Simulation summary

a free-standing (011) film of 8 cation layers cut from polar orthorhombic (Pca21) Hf0.5Zr0.5O2, polar axis c, Hf and Zr in alternate planes, with 1 × (O replaced by N on the positive face and O replaced by F on the negative face) per 37 Å² cell | r2SCAN+rVV10 (remark: not checked against measurements) | avg. O bond length (O CN = 2, positive polar face) 2.00 Å | average q_Bader of O bound to 2 cations (P+ face) -1.27 e | avg. O bond length (O CN = 3, positive polar face) 2.13 Å | average q_Bader of O bound to 3 cations (P+ face) -1.32 e
polar o-phase (Pca21) HfO2 (011) film with 8 layers of metal ions and vacuum on both sides, polar axis c, with 1 × (3 O replaced by 2 N) on each face per 37 Å² cell | r2SCAN+rVV10 (remark: not checked against measurements) | average M–O_2c bond length on the negative polar face 2.03 Å | average Bader charge of O bonded to 2 cations at the negative polar face -1.32 e | average M–O_3c bond length on the negative polar face 2.11 Å | average Bader charge of O bonded to 3 cations at the negative polar face -1.32 e
polar o-phase (Pca21) ZrO2 (111) film with 5 layers of metal ions and vacuum on both sides, polar axis c, at +1.5% biaxial strain, with 1 × (OH⁻ added on the positive face and H⁺ added on the negative face) per 47 Å² cell | r2SCAN+rVV10 (remark: not checked against measurements) | avg. O bond length (O CN = 2, positive polar face) 2.06 Å | average q_Bader of O bound to 2 cations (P+ face) -1.30 e | avg. O bond length (O CN = 3, positive polar face) 2.19 Å | average q_Bader of O bound to 3 cations (P+ face) -1.32 e | avg. O bond length (O CN = 4, positive polar face) 2.22 Å | average q_Bader of O bound to 4 cations (P+ face) -1.35 e
free-standing α-Al2O3(11-20) thin film (corundum, R-3c, 6 cation layers), indexed on a 4.8 × 4.8 × 13.0 Å cell, bare | r2SCAN+rVV10 (remark: not checked against measurements) | average bond length of 2-fold coordinated surface O 1.73 Å | average Bader charge of surface O_2c -1.62 e | average bond length of 3-fold coordinated surface O 1.84 Å | average Bader charge of surface O_3c -1.65 e | average bond length of 4-fold coordinated surface O 1.96 Å | average Bader charge of surface O_4c -1.68 e
free-standing (112)-oriented anatase TiO2 film (I41/amd, 6 cation layers thick), bare | r2SCAN+rVV10 (remark: not checked against measurements) | average bond length of 2-fold coordinated surface O 1.84 Å | average Bader charge of surface O_2c -1.08 e | average bond length of 3-fold coordinated surface O 1.95 Å | average Bader charge of surface O_3c -1.14 e
a free-standing (001) film of 5 cation layers cut from β (C2/m) Ga2O3, indexed on a 12.2 × 3.0 × 5.8 Å cell, bare | r2SCAN+rVV10 (remark: not checked against measurements) | mean M–(μ_2-O) bond distance on the face with the lower vacuum energy level 1.79 Å | average Bader charge of 2-fold cation-coordinated oxygen at the lower-vacuum-level surface -1.24 e | mean M–(μ_3-O) bond distance on the face with the lower vacuum energy level 1.88 Å | average Bader charge of 3-fold cation-coordinated oxygen at the lower-vacuum-level surface -1.29 e